Q: What does harmonic transition-state theory on RPBE//rev-vdW-DF2 give for the reaction Si3H8* → SiH3SiH2* + SiH3* on the Co/Si termination of CoSi(100) precovered by CH2CHCH2 at 3.4 per nm² (1.17 nm² of surface per periodic cell) (remark: the layer rearranges into a higher form than its reference, and a lower one may exist; it may split as it lands; the barrier may be far too high, as the path may not begin at the reactant's lowest pose; a lower path, on which other bonds change too, may exist; the reactant is unbound in this method, so this means little)?
A: The 200 °C forward rate constant, log10(k/s⁻¹) is -13.5, the 300 °C forward rate constant, log10(k/s⁻¹) is -9.2 and the 400 °C forward rate constant, log10(k/s⁻¹) is -6.1.

Q: What does ωB97M-V//ωB97X-D3(BJ) give for the reaction Cr(CO)4(N2)⁺(g) → Cr(CO)4⁺(g) + N2(g) (remark: not checked against measurements; far from the other functionals; the double hybrid and the other functionals disagree; a ground state's spin is unsure)?
A: The dissociation energy D_0 is 0.13 eV.

Q: What does harmonic transition-state theory on optB88-vdW//rev-vdW-DF2 give for the reaction Co(Me-amd)2* → Co(Me-amd)* + Me-amd* on Si-terminated CoSi2(111) precovered with 8.1 Cl per nm² (1.49 nm² cell, Me-amd: N,N'-dimethylacetamidinate) (remark: the same calculation in rev-vdW-DF2 missed its lab check on clean surfaces' barriers; the surface itself rearranges; includes a transfer of charge that depends on the cell, and is probably overstated; the layer rearranges into a higher form than its reference, and a lower one may exist; only an estimate, as no saddle converged; may be too fast, as any rise to the separated fragments isn't counted)?
A: The 200 °C forward rate constant, log10(k/s⁻¹) is -21.7, the 300 °C forward rate constant, log10(k/s⁻¹) is -16.1 and the 400 °C forward rate constant, log10(k/s⁻¹) is -12.2.

Task: estimate the r2SCAN+rVV10//rev-vdW-DF2 result for the reaction HCl* → Cl* + H* on Si-terminated Mo3Si(110) precovered with 11.8 O per nm² (1.35 nm² cell) (remark: the same calculation in rev-vdW-DF2 missed its lab check on clean surfaces' barriers; the surface itself rearranges; an adsorbed state may be short-lived; the layer has a lower arrangement that the search missed).
Answer: reaction barrier measured from the adsorbed reactant 0.71 eV

Q: What does rev-vdW-DF2 give for chd adsorbed on Ru(0001) precovered with 1.9 (Cp) per nm² (1.59 nm² cell, chd: 1,3-cyclohexadiene)?
A: The shortest C-Ru distance (adsorbate C, surface Ru) is 2.16 angstrom, the shortest H-Ru distance (adsorbate H, surface Ru) is 1.92 angstrom, the longest carbon-carbon bond length in the adsorbate is 1.53 angstrom and the adsorbate C–H bond length is 1.15 angstrom.

Task: estimate the r2SCAN molecular dynamics result for the recoil ejection of F from the surface of fluorinated monoclinic HfO2(001) with 7.6 bridging F per nm², then modified by replacing O with 2 F at 5.7 per nm² (T = 0 K, cell area A = 1.06 nm², outward recoil ⊥ surface, F bound to 3 substrate Hf atoms, height −2.37 Å relative to the topmost atom) (remark: not checked against measurements; it passes close to another atom; a weaker kick sends it skimming sideways, and might free it in the end).
Answer: recoil energy threshold 16.3 eV and threshold recoil energy normalized to the frozen-atom removal energy 2.20

Task: estimate the ωB97M-V/SMD//B3LYP-D4 with no outer waters result for aqueous [Pb(C2H5O7P2)(H2O)3]⁻ (roughly square pyramidal, singlet, ligand bound by 2 phosphoryl O, protonated at alcohol O and phosphoryl O; ligand, in any protonation state: 1-hydroxyethane-1,1-diphosphonate).
Answer: HOMO energy -9.496 eV, E_LUMO (possibly a diffuse state) 0.738 eV, implicit solvation energy -432.7 kJ/mol and μ about the COM 25.99 D

Q: What does DFT-PBEsol give for grain boundary diffusion of N along the Σ5 (310)[001] symmetric tilt grain boundary in fcc Rh (remark: the same calculation in r2SCAN missed its lab check)?
A: The energy penalty for substitutional occupancy by N relative to its most stable state there is 1.63 eV.

Q: What does r2SCAN (VASP) give for Sc on Cd's site at the I2 stacking fault on (0001) in hexagonal CdSe (cadmium selenide) [P63mc] (+1 charge state, referenced to the corresponding bulk site on the energetically favored side of the polar fault) (remark: not checked against measurements; uncertain by about 0.01 eV from the potential step across the fault)?
A: The site energy at 0.4 Å from the fault center toward the cation face (cubic stacking) is 0.053 eV, the site energy E_site in cubic (ABC) stacking at a distance of 3.1 Å from the central plane of the fault in the anion-face direction is 0.021 eV, the site energy at 4.0 Å from the fault center toward the cation face (hexagonal stacking) is 0.060 eV and the site energy at 11.1 Å from the fault center toward the cation face (hexagonal stacking) is 0.051 eV.

Q: What does PBEsol on HSE06 geometries give for an yttrium-on-lanthanum substitution next to an oxygen-site vacancy (YLa–VO) in hexagonal lanthanum oxide [P-3m1] (charge -1, spin 1/2, on the O site with 6 La at a mean 2.73 Å, about C1 symmetry, nucleus: Y with 6 O at 2.22 to 3.05 Å, part of the defect, 5.19 Å from the atom with the most spin) (remark: this charge is never the stable one; the defect's images may have set the spin's place)?
A: The Voronoi spin population of the atom is 0.070 electrons.

Task: estimate the r2SCAN+rVV10 result for the band of the umbrella of CH3 bonded to N (mixed with the antisymmetric deformation of CH3 bonded to Si; 2 modes per cell) at the reacting site after the step SiMe3(NMe2) → SiMe3* + NMe2* on pristine InP(110) (cell covering 1.5 square nanometres) (remark: not checked against measurements; the product may have lower forms).
Answer: surface-normal component of the infrared intensity per cell 4.3 km/mol

Task: estimate the r2SCAN-D4//ωB97X-D3(BJ) result for the reactant complex of the gas-phase oxidative addition RhCp + H2S → RhHCp(SH) (S = 1) (remark: not checked against measurements).
Answer: H(298 K) − ΣH(free reactants, 298 K) -127.4 kJ/mol

Q: What does DFT-r2SCAN give for zinc blende GaN with Li on 12.5% of the cation sites and Ti on 25% of the cation sites (stress-free, one quasi-random Ga30Ti12Li6N48 cell) (remark: not checked against measurements)?
A: The a is 4.533 angstrom.

Q: What does DFT-PBEsol give for Co substituting for Al at the Σ3 (111)[1-10] symmetric tilt grain boundary in CsCl-type IrAl (one solute atom per 0.62 nm²) (remark: not checked against measurements; the fracture surfaces are metastable)?
A: The solute-induced change in the work of separation per solute atom in the Rice-Wang model, solute staying where cleavage leaves it (negative = embrittling) is 0.52 eV.

Task: estimate the DFT-r2SCAN result for an O atom (bonded to 3 In and 1 Zn; 2.51 Å from the defect) at an O vacancy holding two H (charge 0; as two H on metals; the missing O was bonded to 3 In and 1 Zn; nearest metals In at 2.0 Å, Zn at 2.1 Å, In at 2.2 Å, In at 2.3 Å and Zn at 3.6 Å) in amorphous In-Ga-Zn oxide (In:Ga:Zn = 2:1:2) (remark: such values missed their lab check; a learned potential made the glass).
Answer: ¹⁷O quadrupole coupling C_Q (eQV_zz/h) 1.95 MHz and asymmetry parameter of the nuclear quadrupole interaction 0.75

Task: estimate the rev-vdW-DF2 result for the reaction MoCp(CO)2(NO)* → MoCp(CO)(NO)* + CO* on Mo(321) precovered with 10.8 H per nm² (1.67 nm² of surface per periodic cell) (remark: this method missed its lab check on clean surfaces' barriers; an adsorbed state may be short-lived).
Answer: reaction barrier measured from the adsorbed reactant 0.43 eV

Q: What does r2SCAN on r2SCAN+rVV10 geometries give for a surface W atom (bonded to 10 W, and to O of the adsorbate; 0.1 Å above the adsorbate-free surface's top heavy atom) beside the adsorbed product of the step AlMe2(OiPr) → AlMe(OiPr)* + Me* on pristine W(110) (surface coverage 0.88 nm⁻²) (remark: the product may have lower forms)?
A: The initial-state Bader charge of W (no core hole) is 0.28 e and the final-state partial charge on W from Bader analysis, including the charge of the core hole is -0.31 e.

Q: What does DFT-HSE06 give for a cobalt-on-zinc substitution (CoZn) in wurtzite zinc oxide [P63mc] (net magnetization 4 μB (q = +1), 3 μB (q = 0)) (remark: such energies were too low in their lab check)?
A: The vertical photoluminescence energy for electron capture at charge +1 is 0.57 eV, the vertical excitation energy from the defect level to the CBM, initial charge state 0 is 2.32 eV, the vertical emission energy for recombination of a valence band hole with the defect in charge state 0 is 0.22 eV and the vertical valence-band-to-defect transition energy, initial charge +1 is 1.98 eV.

Q: What does ωB97M-V/SMD//B3LYP-D4 give for the aqueous SiF3-OSi(OH)3 + H3PO4 reaction (Si–O cleavage, SiO2 cluster model) (microsolvated by 6 extra waters, 1 mol/L etchant, associative route) (remark: this method missed its lab check)?
A: The electronic energy change on forming the reactant complex from the isolated reactants is -56.7 kJ/mol, the electronic energy change from the separated reactants to the first intermediate (adduct) is -72.7 kJ/mol, the ΔEel(TS2, Si–O formation) vs. separated reactants is -57.7 kJ/mol, the electronic energy of the second intermediate (adduct) relative to the isolated reactants is -86.4 kJ/mol, the electronic energy of TS3 (H transfer) relative to the separated reactants is -64.1 kJ/mol and the electronic energy of the third intermediate (an adduct) with respect to the isolated reactants is -74.1 kJ/mol.

Task: estimate the DD-PBE0 on HSE06 geometries result for B on Si's site next to S on O's site in alpha-quartz SiO2 [P3221] (charge +2, spin 1/2, about C1 symmetry, nucleus: B with 3 O at 1.32 to 1.52 Å, part of the defect, 3.53 Å from the atom with the most spin).
Answer: ¹¹B isotropic HFCC -0.66 MHz, A_dip(¹¹B) (A∥ = A_iso + 2A_dip) 0.62 MHz, CQ(¹¹B) 3.23 MHz and Voronoi spin population of the atom 0.000 electrons

Q: What does r2SCAN on HSE06 geometries give for Mg on In's site next to Mg on In's site in bixbyite In2O3 [Ia-3] (charge -1, spin 1/2, on the In site with 6 O at a mean 2.18 Å and the In site with 6 O at a mean 2.19 Å, about C1 symmetry, nucleus: In with 6 O at 2.14 to 2.24 Å, 4.69 Å from the atom with the most spin) (remark: this charge is never the stable one; the isotropic part lacks core polarization)?
A: The A_iso(¹¹⁵In) is -54.0 MHz and the axial hyperfine parameter b for indium-115 (with A∥ = a + 2b) is 3.08 MHz.

Task: estimate the ωB97M-V/SMD//B3LYP-D4 result for the aqueous cleavage of the Sn-O bond of Sn(OH)3-OSn(OH)2CH3 (a cluster model of a tin-oxo resist) by HF with H3O⁺ (3 more waters included explicitly, 1 mol dm⁻³ etchant with its components already associated, metal first takes up the new ligand) (remark: this method missed its lab check; includes the metal's uptake of water; the metal may hold too few waters; forms with a further bridge, which can be much lower, were left out).
Answer: electronic energy of the first saddle point (Sn–F bond making with H transfer) relative to the separated-reactant asymptote -135.7 kJ/mol, ΔEel of the intermediate vs. separated reactants (scissile bond intact, new non-aqua ligand on the metal) -211.0 kJ/mol and ΔE(TS2, Sn–O cleavage) relative to separated reactants -167.8 kJ/mol

Q: What does r2SCAN-D4//ωB97X-D3(BJ) give for an intermediate of the gas-phase oxidative addition TaHCp2 + SiH4 → TaH2(SiH3)Cp2 (2S + 1 = 3, old and new bonds coexisting) (remark: not checked against measurements; strong spin-orbit coupling is left out)?
A: The H(298 K) − ΣH(free reactants, 298 K) is 57.8 kJ/mol.

Task: estimate the DFT-r2SCAN result for an O vacancy with added NH near the interface of monoclinic HfO2(001) on amorphous SiO2 (d_int = 2.0 Å (in a-SiO2, from interface #1)) (remark: one site in one model; this method missed its lab check).
Answer: N–H interatomic distance, q = 0 1.016 angstrom, harmonic ν(N-H) at charge state 0 3504 1/cm, anharmonic N–H stretch-mode frequency at charge state 0 3362 1/cm, harmonic N–deuterium stretch wavenumber, q = 0 2560 1/cm and anharmonic N–D stretching-mode wavenumber (q = 0) 2484 1/cm

Task: estimate the r2SCAN+rVV10 on rescaled rev-vdW-DF2 geometries result for N diffusion away from the bulk at the Si-terminated NiSi2(111) surface (adsorbate density 5.9 N nm⁻² (3/cell), subsurface-to-surface path of the weakest-bound atom between its lowest-energy sites, initial depth up to 2.58 Å, remaining adsorbates on the surface) (remark: not checked against measurements; the layer reconstructs the surface, and other reconstructions may be lower; a whole plane shifted sideways, so it may depend on the slab's size; the saddle leads to a state with a displaced host atom).
Answer: overall barrier height excluding zero-point energy 1.28 eV

Task: estimate the DFT-r2SCAN result for an O atom (bonded to 2 In and 1 Ga; 2.92 Å from the defect) at an O vacancy (charge 0; the missing O was bonded to 1 In, 2 Ga and 1 Zn; nearest metals In at 1.6 Å, Ga at 1.7 Å, Ga at 2.3 Å, Zn at 2.8 Å and Ga at 3.4 Å) in amorphous 2:3:1 indium-gallium-zinc oxide (remark: such values missed their lab check; a learned potential made the glass).
Answer: ¹⁷O quadrupole coupling C_Q (eQV_zz/h) 4.29 MHz and asymmetry parameter of the nuclear quadrupole interaction 0.74

Q: What does DFT (LDA) give for layered hexagonal (held flat) ZnS with Cd on 33.3% of the cation sites (stress-free, one quasi-random Zn32Cd16S48 cell) (remark: not checked against measurements)?
A: The a is 4.040 angstrom and the lattice parameter c is 5.634 angstrom.

Q: What does DFT-r2SCAN give for an extra Sn atom in amorphous Ta2O5 (charge +2, mean over cells) (remark: a learned potential made the glass)?
A: The Bader charge of tin (Sn) at the saddle point of the diffusion hop is 1.49 e, the total magnetic moment at the transition state of migration is 0.0 Bohr magnetons, the Sn nearest-neighbor distance at the top of the migration barrier is 2.04 angstrom and the deformation energy of the glass at the diffusion transition state is 3.37 eV.

Q: What does DFT-r2SCAN give for B_{i} diffusion in tetragonal MoSi2 (molybdenum disilicide) [I4/mmm] (remark: not checked against measurements)?
A: The diffusion barrier along [001] without ZPE correction is 2.41 eV and the zero-point-corrected activation energy for migration in the [001] direction is 2.38 eV.

Q: What does LAK on r2SCAN geometries give for an O atom (bonded to 1 In, 1 Ga and 2 Zn; 2.59 Å from the defect) at interstitial H (charge +1; as a hydroxyl; nearest metals Zn at 2.4 Å, In at 2.6 Å, In at 2.7 Å, Zn at 2.9 Å and Zn at 3.0 Å) in amorphous 1:1:2 indium-gallium-zinc oxide (remark: such values missed their lab check; a learned potential made the glass)?
A: The ¹⁷O quadrupole coupling C_Q (eQV_zz/h) is 1.81 MHz.

Task: estimate the DFT-HSE06 result for a Si vacancy with added 2 H near the interface of Si4O5N2 on Si(001) (distance from interface 1 into the Si: 1.0 Å) (remark: one site in one model; this method missed its lab check).
Answer: isotropic Si-29 hyperfine coupling constant of the atom with the largest spin density, charge state +1 -288.9 MHz

Q: What does DFT-PBEsol give for interstitial C at the Al3Sc(111)/N-terminated TiN(111) coincidence interface (Γ = 1/0.87 atoms/nm², 1:4 interface supercell, twisted by 0°, TiN lattice strained -3.4% and -3.4%) (remark: the same calculation in r2SCAN missed its lab check; an idealized interface, with no sites tried inside the TiN; the conductor would break within itself first)?
A: The Rice-Wang change in work of separation per solute atom, solute on the Al3Sc fracture surface (negative if embrittling) is -0.54 eV.